formula & symmetry & functional & result & experimental value \\
\hline
CoAuNi2Ge4 & Pm & DFT-PBEsol & density 9.728 g/cm³; mean distance to the nearest neighbour 2.360 Å; lattice constant a 5.438 Å; lattice constant b 3.520 Å; lattice constant c 5.919 Å; β of the conventional cell 90.55 ° & - \\
sodium chloride & P63/mmc, hexagonal & DFT-PBE & density 2.064 g/cm³; mean distance to the nearest neighbour 2.871 Å; lattice constant a 3.918 Å; lattice constant c 7.075 Å; shortest distance from Na to another atom 2.871 Å & NaCl (halite, Fm-3m): density = 2.16 g/cm³ (298 K) \\
CdCuO2 & P21/m & DFT-PBEsol & density 6.771 g/cm³; mean distance to the nearest neighbour 1.972 Å; lattice constant a 3.616 Å; β of the conventional cell 90.78 °; mean distance from the Cu site to its 4 nearest neighbours 1.944 Å & - \\
WRu6 & I4/mmm, tetragonal & DFT-PBEsol & density 13.66 g/cm³; mean distance to the nearest neighbour 2.659 Å; lattice constant a 2.691 Å; lattice constant c 26.53 Å; mean distance from the Ru site to its 8 nearest neighbours 2.667 Å & - \\